Calculated properties

β-Si₃N₄(0001) with 6.0 NH₂/nm² and 6.0 NH/nm², band of the C-H stretch of CH bonded to two C and Ru (4 modes per cell) at the reacting site after the step N-H* + Ru(EtCp)(dmpd) → N-Ru(EtCp)* + Hdmpd (dmpd = 2,4-dimethylpentadienyl), computational cell 1.5 nm² in area / r²SCAN+rVV10 (remark: such values missed their lab check in r2SCAN+rVV10; the product may have lower forms) / harmonic wavenumber of the lowest mode in the band: 3182 cm⁻¹ / harmonic frequency ω of the band's highest-frequency mode: 3209 cm⁻¹
(101)-oriented alpha-cristobalite SiO₂ with 4.9 Q3 Si-OH surface sites per nm², band of the O-H stretch of weakly hydrogen-bonded OH bonded to Si (the higher in wavenumber of 2 such; 2 modes per cell) at the reacting site before the step O-SiMe3* + BCl3 → O-BCl2* + SiMe3Cl (earlier: SiMe3(NMe2) binds at O-H and loses NMe2 as HNMe2), computational cell 1.6 nm² in area / r²SCAN+rVV10 (remark: such values missed their lab check in r2SCAN+rVV10) / harmonic wavenumber of the lowest mode in the band: 3743 cm⁻¹ / harmonic frequency ω of the band's highest-frequency mode: 3760 cm⁻¹